Simulation summary

Q: What does r2SCAN give for Co substituting for Mn in Mn2Al [I4/mmm] (1 in 18)?
A: The density of states N(E) averaged over approximately EF ± 0.4 eV is 0.814 states/eV per atom.

Task: estimate the LDA result for a (100)-oriented intermetallic V4Ru4Ni5 surface [I4/m, no. 87] (13.8 Å thin film) (remark: doubtful: it includes the strain energy of another functional's geometry).
Answer: γ_surf 3.49 J m-2